formula	symmetry	case	functional	result
SbTe2	P-3m1	Pb substituting for Sb, 1 in 9	PBEsol	density of states within about 0.4 eV of the Fermi level 0.596 states/eV per atom
RbBaI3	Pnma	-	PBEsol	energy of formation -1.89 eV per atom
ordered Ta0.25Nb0.75 (110) surface	Fm-3m	slab thickness = 11.7 Å	r2SCAN	work function 4.66 eV
Zr3Se2S4	P-1	2D form, thickness of 2 layers	r²SCAN+rVV10	ionization potential 6.46 eV